DFT-HSE06 predicts that a (100)-oriented Ca2InPt2 surface (space group #15) (19.3 Å film) has a N(E) within ~0.2 eV of EF of 0.345 states/eV per atom.